Computed values

## a-HfO₂ with an OH site density of 6.7 sites/nm², reaction O-H* + Hf(MeCp)2Me(OMe) → O-Hf(MeCp)2Me* + MeOH (Hf(MeCp)2Me(OMe) = methoxo(methyl)bis(methylcyclopentadienyl)hafnium) at a full inhibitor layer of butanethiol (bound by BuSH + OH* → C4H9S* + H2O; 3.3 per nm²), less one molecule per cell,, 1.19 nm² slab cell, gas phase at 10 Pa
transition-state theory on ωB97M-V//r²SCAN+rVV10 results
remark: not checked against measurements; one patch of a glass that a learned potential made; with estimated vibrations
Arrhenius Ea of the reaction from the adsorbed state at 250 °C: 0.37 eV
log10[k(250 °C)/s⁻¹] for the adsorbed precursor state reacting: 6.9
log10(k_rev/s⁻¹) at 250 °C: 9.7
Arrhenius-form activation energy for release of the gaseous product from the surface at 250 °C: 0.64 eV
decadic logarithm of the rate constant for release of the gaseous product from the surface in s⁻¹ at 250 °C: 9.5
log10 of the fraction of impinging molecules that react at 250 °C: -3.0

## bare Ru(0001) slab, reaction Ru(tmm)(CO)3 → C7H5O3Ru* + H* (by C-H scission; Ru(tmm)(CO)3 = tricarbonyl(trimethylenemethane)ruthenium) at a full inhibitor layer of butylphosphonic acid (bound by BuPO3H2 → PC4H10O3* + ½ H2; 5.7 per nm²), less one molecule per cell,, 1.57 nm² slab cell, gas phase at 10 Pa
transition-state theory on optB88-vdW//r²SCAN+rVV10 results
remark: not checked against measurements; from a constrained structure, not a true saddle; the reference layer relaxed to a lower form; the top may be a constrained point on the way into the layer; with estimated vibrations
Arrhenius Ea of the reaction from the adsorbed state at 250 °C: 2.20 eV
log10[k(250 °C)/s⁻¹] for the adsorbed precursor state reacting: -8.7
log10(k_rev/s⁻¹) at 250 °C: 5.8
log10 of the fraction of impinging molecules that react at 250 °C: -21.4

## model native oxide of Mo: a-MoO₃, 4.1 OH nm⁻², reaction O-H* + HfCl4 → O-HfCl3* + HCl at a full inhibitor layer of aniline (bound by aniline + OH* → C6H6N* + H2O; 2.7 per nm²), 1.46 nm² slab cell, gas phase at 10 Pa
transition-state theory on HSE06-D3(BJ)//r²SCAN+rVV10 results
remark: not checked against measurements; from a constrained structure, not a true saddle; one patch of a glass that a learned potential made; with estimated vibrations
Arrhenius Ea of the reaction from the adsorbed state at 250 °C: 0.75 eV
log10[k(250 °C)/s⁻¹] for the adsorbed precursor state reacting: 5.9
log10 of the fraction of impinging molecules that react at 250 °C: 0.0

## a-SiO₂ with an OH site density of 4.1 sites/nm², reaction O-H* + Si(nPr)(OMe)3 → O-Si(nPr)(OMe)2* + MeOH (Si(nPr)(OMe)3 = trimethoxy(propyl)silane), 1.45 nm² slab cell, gas phase at 10 Pa
transition-state theory on optB88-vdW//r²SCAN+rVV10 results
remark: r2SCAN+rVV10 missed its lab check on sticking probabilities; one patch of a glass that a learned potential made; the slab has a lower form
Arrhenius Ea of the reaction from the adsorbed state at 250 °C: 1.38 eV
log10[k(250 °C)/s⁻¹] for the adsorbed precursor state reacting: -1.3
log10(k_rev/s⁻¹) at 250 °C: 0.9
log10 of the fraction of impinging molecules that react at 250 °C: -6.5

## bare Cu(111), reaction HfCl4 → HfCl3* + Cl* at a full inhibitor layer of benzotriazole (bound by benzotriazole → C6H4N3* + ½ H2; 4.7 per nm²), 1.48 nm² cell, gas at 10 Pa
transition-state theory on optB88-vdW//r²SCAN+rVV10 results
remark: not checked against measurements; from a constrained structure, not a true saddle; with estimated vibrations
Arrhenius Ea of the reaction from the adsorbed state at 250 °C: 2.61 eV
log10[k(250 °C)/s⁻¹] for the adsorbed precursor state reacting: -12.4
log10(k_rev/s⁻¹) at 250 °C: 12.3
log10 of forward reaction events per site per second at 250 °C, disregarding the reverse reaction: -21.6

## Cu2O(100) with 5.6 bridging OH per nm² (a model of copper's native oxide), reaction Ru(tmm)(CO)3 → Ru(tmm)(CO)2* + CO (Ru(tmm)(CO)3 = tricarbonyl(trimethylenemethane)ruthenium) at a full inhibitor layer of (dimethylamino)trimethylsilane (bound by SiMe3(NMe2) + H* → SiC3H9* + C2H7N; 2.8 per nm²), less one molecule per cell,, 1.43 nm² cell, gas at 10 Pa
transition-state theory on optB88-vdW//r²SCAN+rVV10 results
remark: not checked against measurements; with estimated vibrations
Arrhenius Ea of the reaction from the adsorbed state at 250 °C: 1.96 eV
log10[k(250 °C)/s⁻¹] for the adsorbed precursor state reacting: -7.0
log10(k_rev/s⁻¹) at 250 °C: 9.2
log10 of the fraction of impinging molecules that react at 250 °C: -17.0

## bare Mo(110), reaction MoCl5 → MoCl4* + Cl* at a full inhibitor layer of benzenethiol (bound by PhSH → C6H5* + S* + ½ H2; 2.0 per nm²), less one molecule per cell,, 1.54 nm² cell, gas at 10 Pa
transition-state theory on rev-vdW-DF2//r²SCAN+rVV10 results
remark: not checked against measurements; from a constrained structure, not a true saddle; with estimated vibrations
Arrhenius Ea of the reaction from the adsorbed state at 400 °C: 0.04 eV
log10[k(400 °C)/s⁻¹] for the adsorbed precursor state reacting: 12.9
log10 of forward reaction events per site per second at 400 °C, disregarding the reverse reaction: 4.1

## amorphous Si3N4 with 4.3 NH2 and 4.3 NH per nm², reaction [CH3O3S]* + Mo(CO)6 → [CH3O3S]Mo(CO)5* + CO at a full inhibitor layer of methanesulfonic acid (bound by MeSO3H + NH2* → CH3SO3* + NH3; 3.4 per nm²), less one molecule per cell,, 1.16 nm² cell, gas at 10 Pa
transition-state theory on optB88-vdW//r²SCAN+rVV10 results
remark: not checked against measurements; its edge-sharing tetrahedra may be unusually reactive; one patch of a glass that a learned potential made; the slab has a lower form; with estimated vibrations
Arrhenius Ea of the reaction from the adsorbed state at 250 °C: 1.62 eV
log10[k(250 °C)/s⁻¹] for the adsorbed precursor state reacting: -2.8
log10(k_rev/s⁻¹) at 250 °C: 10.7
log10 of the fraction of impinging molecules that react at 250 °C: -12.0

## bare W(110) slab, reaction Ru(chd)(CO)3 → Ru(chd)(CO)2* + CO* (Ru(chd)(CO)3 = tricarbonyl(1,3-cyclohexadiene)ruthenium), 1.13 nm² slab cell, gas phase at 10 Pa
transition-state theory on rev-vdW-DF2//r²SCAN+rVV10 results
remark: this method missed its lab check on sticking probabilities
Arrhenius Ea of the reaction from the adsorbed state at 250 °C: 0.42 eV
log10[k(250 °C)/s⁻¹] for the adsorbed precursor state reacting: 9.2
log10(k_rev/s⁻¹) at 250 °C: 6.8
log10 of forward reaction events per site per second at 250 °C, disregarding the reverse reaction: 4.2

## amorphous WO3 with 4.1 OH per nm² (a model of tungsten's native oxide), reaction O-H* + Ru(tmm)(CO)3 → O-Ru(CO)3(tmm·H)* (Ru(tmm)(CO)3 = tricarbonyl(trimethylenemethane)ruthenium), 1.46 nm² cell, gas at 10 Pa
transition-state theory on HSE06-D3(BJ)//r²SCAN+rVV10 results
remark: r2SCAN+rVV10 missed its lab check on sticking probabilities; one patch of a glass that a learned potential made
Arrhenius Ea of the reaction from the adsorbed state at 250 °C: 0.71 eV
log10[k(250 °C)/s⁻¹] for the adsorbed precursor state reacting: 5.7
log10(k_rev/s⁻¹) at 250 °C: 2.6
log10 of forward reaction events per site per second at 250 °C, disregarding the reverse reaction: -2.2

## amorphous Al2O3 with 7.2 OH per nm², reaction [C6H13S]* + MoO2Cl2 → Cl* + [C6H13S]MoO2Cl at a full inhibitor layer of hexanethiol (bound by HexSH + OH* → C6H13S* + H2O; 4.5 per nm²), 1.11 nm² cell, gas at 10 Pa
transition-state theory on rev-vdW-DF2//r²SCAN+rVV10 results
remark: not checked against measurements; from a constrained structure, not a true saddle; one patch of a glass that a learned potential made; the slab has a lower form; with estimated vibrations
Arrhenius Ea of the reaction from the adsorbed state at 400 °C: 0.37 eV
log10[k(400 °C)/s⁻¹] for the adsorbed precursor state reacting: 10.4
log10(k_rev/s⁻¹) at 400 °C: 11.0
log10 of the fraction of impinging molecules that react at 400 °C: -5.6

## bare TiN(100) surface, reaction Ru(dmbd)(CO)3 → Ru(dmbd)(CO)2* + CO* (Ru(dmbd)(CO)3 = tricarbonyl(2,3-dimethylbutadiene)ruthenium) at a full inhibitor layer of trimethoxy(propyl)silane (bound by Si(nPr)(OMe)3 → SiC5H13O2* + CH3O*; 1.7 per nm²), 1.78 nm² slab cell, gas phase at 10 Pa
transition-state theory on rev-vdW-DF2//r²SCAN+rVV10 results
remark: not checked against measurements; an unconfirmed saddle; its electronic state is in doubt; with estimated vibrations
Arrhenius Ea of the reaction from the adsorbed state at 250 °C: 1.57 eV
log10[k(250 °C)/s⁻¹] for the adsorbed precursor state reacting: -3.4
log10 of forward reaction events per site per second at 250 °C, disregarding the reverse reaction: -14.0